{"compound": "amorphous Ga-Zn-O with Ga:Zn = 5:1", "system": "Ga atom (bonded to 4 O; 3.28 Å from the defect) at interstitial H (charge -1; as H on metal; nearest metals Ga at 1.6 Å, Ga at 1.6 Å, Ga at 2.9 Å, Ga at 3.0 Å and Ga at 3.3 Å)", "method": "r2SCAN", "remark": "not checked against measurements; a learned potential made the glass; usually not the lowest form at this charge; without the cell's charged background, about 0.2 eV higher per unit of positive charge; with the core hole its sign may differ", "initial-state Ga 1s binding-energy shift (relative to its element's mean in the defect-free film) [eV]": 0.03, "initial-state Ga 1s binding-energy shift (relative to the same atom without the defect) [eV]": -0.12}
{"compound": "amorphous In-Ga-O with In:Ga = 1:2", "system": "Ga atom (bonded to 5 O; 3.16 Å from the defect) at interstitial H (charge -1; as a hydroxyl; nearest metals Ga at 2.4 Å, In at 2.7 Å, Ga at 2.8 Å, Ga at 3.1 Å and Ga at 3.2 Å)", "method": "r2SCAN", "remark": "not checked against measurements; a learned potential made the glass; metals trap two of the electrons, and in HSE06 such forms are almost never as stable as charge +1; includes a lasting rearrangement of the glass; without the cell's charged background, about 0.2 eV higher per unit of positive charge; with the core hole its sign may differ", "initial-state Ga 1s binding-energy shift (relative to its element's mean in the defect-free film) [eV]": 0.19, "initial-state Ga 1s binding-energy shift (relative to the same atom without the defect) [eV]": 0.08}
{"compound": "amorphous In-Ga oxide (In:Ga = 2:1)", "system": "Ga atom (bonded to 5 O; 3.72 Å from the defect) at an O vacancy with one H 2.8 Å away (charge -1; as H on metal; the missing O was bonded to 2 In and 2 Ga; the metals nearest to the vacant site are In at 1.8 Å, Ga at 1.9 Å, In at 2.2 Å, Ga at 2.5 Å and Ga at 3.6 Å)", "method": "r2SCAN", "remark": "not checked against measurements; a learned potential made the glass; metals trap two of the electrons, and in HSE06 such forms are almost never as stable as charge +1; includes a lasting rearrangement of the glass; without the cell's charged background, about 0.2 eV higher per unit of positive charge; with the core hole its sign may differ", "initial-state Ga 1s binding-energy shift (relative to its element's mean in the defect-free film) [eV]": 0.45, "initial-state Ga 1s binding-energy shift (relative to the same atom without the defect) [eV]": -0.03}
{"compound": "amorphous In-Ga-O with In:Ga = 1:5", "system": "Ga atom (neighbours O at 1.84, 1.92 and 2.02 Å; H at 1.58 Å; nearest metal Ga at 2.89 Å; 1.58 Å from the defect) at an O vacancy holding one H (charge -1; as H on metal; the missing O was bonded to 3 Ga; nearest metals Ga at 2.0 Å, Ga at 2.2 Å, Ga at 2.2 Å, Ga at 3.4 Å and In at 3.5 Å)", "method": "r2SCAN", "remark": "not checked against measurements; a learned potential made the glass; it may ionize in a larger cell; metals trap two of the electrons, and in HSE06 such forms are almost never as stable as charge +1; without the cell's charged background, about 0.2 eV higher per unit of positive charge; with the core hole its sign may differ", "initial-state Ga 1s binding-energy shift (relative to its element's mean in the defect-free film) [eV]": 0.21, "initial-state Ga 1s binding-energy shift (relative to the same atom without the defect) [eV]": -0.10}
{"compound": "amorphous Ga-Zn-O with Ga:Zn = 2:1", "system": "Ga atom (bonded to 4 O; 2.75 Å from the defect) at interstitial H (charge -1; as a hydroxyl; nearest metals Ga at 2.4 Å, Zn at 2.5 Å, Ga at 2.7 Å, Zn at 2.8 Å and Ga at 2.9 Å)", "method": "r2SCAN", "remark": "not checked against measurements; a learned potential made the glass; metals trap two of the electrons; includes a lasting rearrangement of the glass; without the cell's charged background, about 0.2 eV higher per unit of positive charge; with the core hole its sign may differ", "initial-state Ga 1s binding-energy shift (relative to its element's mean in the defect-free film) [eV]": -0.08, "initial-state Ga 1s binding-energy shift (relative to the same atom without the defect) [eV]": -0.04}
{"compound": "amorphous Ga2O3", "system": "Ga atom (bonded to 6 O; 2.33 Å from the defect) at interstitial H (charge +1; as a hydroxyl; nearest metals Ga at 2.3 Å, Ga at 2.4 Å, Ga at 2.7 Å, Ga at 2.7 Å and Ga at 3.0 Å)", "method": "r2SCAN", "remark": "not checked against measurements; a learned potential made the glass; without the cell's charged background, about 0.2 eV higher per unit of positive charge; with the core hole its sign may differ", "initial-state Ga 1s binding-energy shift (relative to its element's mean in the defect-free film) [eV]": 0.24, "initial-state Ga 1s binding-energy shift (relative to the same atom without the defect) [eV]": 0.48}
{"compound": "amorphous Ga-Zn oxide (Ga:Zn = 1:1)", "system": "Ga atom (bonded to 4 O; 3.45 Å from the defect) at interstitial H (charge +1; as a hydroxyl; nearest metals Zn at 2.4 Å, Zn at 2.4 Å, Zn at 2.6 Å, Ga at 2.7 Å and Zn at 2.7 Å)", "method": "r2SCAN", "remark": "not checked against measurements; a learned potential made the glass; includes a lasting rearrangement of the glass; without the cell's charged background, about 0.2 eV higher per unit of positive charge; with the core hole its sign may differ", "initial-state Ga 1s binding-energy shift (relative to its element's mean in the defect-free film) [eV]": 0.07, "initial-state Ga 1s binding-energy shift (relative to the same atom without the defect) [eV]": -0.08}
{"compound": "a-InGaZnO4 obtained at a quenching rate of 270 K ps⁻¹", "system": "Ga atom (bonded to 4 O; 3.37 Å from the defect) at interstitial H (charge +1; as a hydroxyl; nearest metals Zn at 2.3 Å, Zn at 2.5 Å, Ga at 2.7 Å, Ga at 3.0 Å and In at 3.0 Å)", "method": "r2SCAN", "remark": "not checked against measurements; a learned potential made the glass; without the cell's charged background, about 0.2 eV higher per unit of positive charge; with the core hole its sign may differ", "initial-state Ga 1s binding-energy shift (relative to its element's mean in the defect-free film) [eV]": -0.49, "initial-state Ga 1s binding-energy shift (relative to the same atom without the defect) [eV]": 0.00}
{"compound": "amorphous In-Ga-Zn-O (In:Ga:Zn = 3:2:1)", "system": "Ga atom (bonded to 4 O; 3.90 Å from the defect) at interstitial H (charge -1; as H on metal; nearest metals In at 1.8 Å, In at 2.2 Å, Zn at 2.8 Å, In at 3.2 Å and Ga at 3.4 Å)", "method": "r2SCAN", "remark": "not checked against measurements; a learned potential made the glass; usually not the lowest form at this charge; without the cell's charged background, about 0.2 eV higher per unit of positive charge; with the core hole its sign may differ", "initial-state Ga 1s binding-energy shift (relative to its element's mean in the defect-free film) [eV]": -0.06, "initial-state Ga 1s binding-energy shift (relative to the same atom without the defect) [eV]": -0.08}
{"compound": "amorphous In-Ga-Zn-O (In:Ga:Zn = 1:4:1)", "system": "Ga atom (bonded to 4 O; 2.52 Å from the defect) at interstitial H (charge -1; as H on metal; nearest metals In at 1.8 Å, Ga at 2.2 Å, Ga at 2.5 Å, Ga at 2.7 Å and In at 2.8 Å)", "method": "r2SCAN", "remark": "not checked against measurements; a learned potential made the glass; usually not the lowest form at this charge; includes a lasting rearrangement of the glass; without the cell's charged background, about 0.2 eV higher per unit of positive charge; with the core hole its sign may differ", "initial-state Ga 1s binding-energy shift (relative to its element's mean in the defect-free film) [eV]": 0.35, "initial-state Ga 1s binding-energy shift (relative to the same atom without the defect) [eV]": 0.15}
{"compound": "amorphous In-Ga-Zn oxide (In:Ga:Zn = 1:3:6)", "system": "Ga atom (bonded to 4 O; 3.41 Å from the defect) at interstitial H (charge -1; as a hydroxyl; nearest metals Zn at 2.5 Å, Zn at 2.6 Å, In at 2.7 Å, In at 2.8 Å and In at 3.1 Å)", "method": "r2SCAN", "remark": "not checked against measurements; a learned potential made the glass; metals trap two of the electrons, and in HSE06 such forms are almost never as stable as charge +1; without the cell's charged background, about 0.2 eV higher per unit of positive charge; with the core hole its sign may differ", "initial-state Ga 1s binding-energy shift (relative to its element's mean in the defect-free film) [eV]": 0.28, "initial-state Ga 1s binding-energy shift (relative to the same atom without the defect) [eV]": -0.07}
{"compound": "amorphous In-Ga-Zn-O (In:Ga:Zn = 2:3:1)", "system": "Ga atom (bonded to 4 O; 3.58 Å from the defect) at interstitial H (charge -1; as a hydroxyl; nearest metals Ga at 2.4 Å, Ga at 2.8 Å, Zn at 2.8 Å, In at 2.9 Å and In at 3.1 Å)", "method": "r2SCAN", "remark": "not checked against measurements; a learned potential made the glass; it may ionize in a larger cell; metals trap two of the electrons, and in HSE06 such forms are almost never as stable as charge +1; includes a lasting rearrangement of the glass; without the cell's charged background, about 0.2 eV higher per unit of positive charge; with the core hole its sign may differ", "initial-state Ga 1s binding-energy shift (relative to its element's mean in the defect-free film) [eV]": -0.01, "initial-state Ga 1s binding-energy shift (relative to the same atom without the defect) [eV]": -0.10}